Q: What does r²SCAN+rVV10 give for C2/m TaSb2(001) on 6H SiC(0001)B?
A: The shortest film–substrate distance is 2.14 angstrom and the interface dipole potential step ΔV is -1.84 eV.

Q: What does r²SCAN+rVV10 give for SrNbO$_{3}$ (010)/Si (100)?
A: The shortest film–substrate distance is 2.64 angstrom and the interface dipole potential step ΔV is -2.94 eV.

Q: What does r²SCAN+rVV10 give for MgCu$_{2}$ (111)/HfS$_{2}$ (0001)?
A: The shortest film–substrate distance is 2.28 angstrom and the interface dipole potential step ΔV is -0.60 eV.

Q: What does r²SCAN+rVV10 give for SrPd$_{2}$ (110)/ZnSe (110)?
A: The shortest film–substrate distance is 2.45 angstrom and the interface dipole potential step ΔV is -2.29 eV.

Task: estimate the r²SCAN+rVV10 result for MnAl (201)/CsPbF$_{3}$ (110).
Answer: shortest film–substrate distance 1.77 angstrom and interface dipole potential step ΔV 0.11 eV

Q: What does r²SCAN+rVV10 give for body-centered cubic W (110)/CuInTe$_{2}$ (110)?
A: The shortest film–substrate distance is 2.59 angstrom and the interface dipole potential step ΔV is 0.73 eV.

Q: What does r²SCAN+rVV10 give for TiC (100)/La$_{2}$SiO$_{5}$ (010)?
A: The shortest film–substrate distance is 1.96 angstrom and the interface dipole potential step ΔV is 1.37 eV.

Task: estimate the r²SCAN+rVV10 result for NbPd$_{3}$ (112)/Gd$_{3}$GaO$_{6}$ (110).
Answer: shortest film–substrate distance 1.85 angstrom and interface dipole potential step ΔV 2.12 eV

Q: What does r²SCAN+rVV10 give for P-6m2 WC(10-10) on Pnma SrHfO3(010)?
A: The shortest film–substrate distance is 2.26 angstrom and the interface dipole potential step ΔV is 1.34 eV.

Q: What does r²SCAN+rVV10 give for Pnma Co2Si(001) on P213 RuSi(100)?
A: The shortest film–substrate distance is 2.12 angstrom and the interface dipole potential step ΔV is -0.01 eV.

Task: estimate the r²SCAN+rVV10 result for hexagonal La (0001)/cubic GeTe (111).
Answer: shortest film–substrate distance 2.75 angstrom and interface dipole potential step ΔV -0.99 eV

Task: estimate the r²SCAN+rVV10 result for P-3m1 SiTe2(10-10) on P4mm PbTiO3(100).
Answer: shortest film–substrate distance 2.87 angstrom and interface dipole potential step ΔV -0.51 eV